Simulation summary

r2SCAN gives the (110) facet of Sc₂ZrN₃ [#139] an adsorption energy of whole NH3 in r2SCAN of -0.73 eV.
r2SCAN predicts that the (10-12) facet of CePdAs [#194] has a surface energy of 1.02 J/m².
r2SCAN predicts that MgTiNi [#129] has a volume of 15.6 Å³ per atom.
HSEsol predicts that RbAg₃Cu₄Al₈Te₁₆ [#82] has a formation energy of -0.46 eV per atom.
In the lab, Sr3Al2O6 (Pa-3) shows a band gap of 6.3 eV. HSE06 predicts that Sr₃Al₂O₆ [#139] has a calculated band gap of 3.68 eV.
r2SCAN+U+rVV10 gives orthorhombic Ni₄Nb₂O₉ [#60] a shear modulus of 77 GPa and a Young's modulus of 204 GPa.
r2SCAN+rVV10 predicts that CaGa₄ [#139] has a net magnetic moment of 0.00 μB per atom.
r2SCAN predicts that the (100) facet of Heusler alloy Ru₂TiGe has a surface energy of 2.85 J/m².
r2SCAN predicts that Co₄InGe₆ [#121] has a formation energy of -0.02 eV per atom.
r2SCAN gives PbAu₃O₆ [#12] (remark: the magnetic order is undecided) a largest atomic moment of 0.10 μB, a magnetisation of 0.06 T and a lead of parallel spins over the best other order of 2 meV per magnetic atom.
r2SCAN gives B in an interstitial position in Zr₅Al₃N [#193] a volume that one added B atom takes up of 6.4 Å³ and a change of the cell's net moment with one B atom added of 0.00 μB.
r2SCAN+rVV10 predicts that Ba₄HfO₆ [#167] has a shear modulus of 42 GPa and a Young's modulus of 108 GPa.
r2SCAN+U gives Gd₇ScV₈F₄₈ [#225] a volume of 17.6 Å³ per atom.
r2SCAN predicts that Sm₂Mo₂C₃ [#14] has a volume of 15.4 Å³ per atom.
r2SCAN predicts that TbTi₄N₆ [#12] has a bulk modulus of 209 GPa.
r2SCAN+rVV10 gives the (01-11) facet of Sc₂MoO₆ [#150] a surface energy of 1.18 J/m².
r2SCAN gives B in an interstitial position in Mg₂Ag₃Ga [#65] a binding energy of one added B atom of -1.97 eV, a volume that one added B atom takes up of 11.5 Å³ and a change of the cell's net moment with one B atom added of 0.00 μB.
r2SCAN gives the (110) facet of Ba₂GeP₂ [#14] a surface energy of 0.55 J/m².
r2SCAN+rVV10 gives ordered CdSn₀.₅Si₀.₅P₂ [#82] (elements: metals) an energy of the cheapest swap of two unlike atoms of 0.24 eV.
a hydrogen-like model (on r2SCAN+rVV10's band mass) predicts that Na in an interstitial position in ordered Mg₀.₂₅Hg₀.₇₅Se [#215] (remark: a hydrogen-like estimate) has a defect's donor level, below the conduction-band bottom of 0.00 eV and a defect's deepest level, from the nearer band edge of 0.00 eV.
the study of adsorption in BEEF-vdW (on RPBE's structures) predicts that the (100) surface of rock-salt ZrC [Fm-3m] (slab: large) has a spread of the adsorption energy of O over BEEF-vdW's ensemble of 0.13 eV, a spread of the adsorption energy of OH over BEEF-vdW's ensemble of 0.33 eV and a spread of the adsorption energy of O less that of OH over BEEF-vdW's ensemble of 0.27 eV.
HSE06 predicts that CaSi₇P₁₀ [#1] has a calculated band gap of 1.59 eV.
r2SCAN predicts that interstitial H in Ta3Ru5B2 [P4/mbm] has a binding energy of one added H atom of -0.55 eV, a volume that one added H atom takes up of 2.4 Å³ and a change of the cell's net moment with one H atom added of 0.00 μB.
r2SCAN gives Ti₂NbCo₃ [#74] an elongation of the equilibrium shape of 1.02, a flatness of the equilibrium shape of 1, a mean surface energy of the equilibrium shape of 2.44 J/m², a formation energy of a 5 nm particle of -0.036 eV per atom and a sphericity of the equilibrium shape of 0.94.
r2SCAN predicts that PuNiC₂ [#38] has a formation energy of -0.23 eV per atom.
r2SCAN predicts that Ca₁₅HgAl₂₄O₅₂ [#160] has a density of 2.79 g/cm³, an energy above competing phases of 45 meV/atom and a cohesive energy of 6.10 eV/atom.
r2SCAN+rVV10 gives Ta₈Ru [#139] a volume of 17.3 Å³ per atom.
r2SCAN gives ordered In₀.₅Al₀.₅Sb [#115] a calculated band gap of 0.93 eV.
r2SCAN gives TlNbTeO₆ [#46] a density of 6.30 g/cm³, an energy above competing phases of -58 meV/atom and a cohesive energy of 4.90 eV/atom.
r2SCAN predicts that Rh2ZnGa [P4/mmm] has a mean energy of a set of vacancies of 1.55 eV.
r2SCAN gives KPt₄Si₄ [#97] a bulk modulus of 136 GPa.
r2SCAN gives ordered inverse spinel MgGa₂O₄ [#91] a calculated least direct gap of 3.82 eV.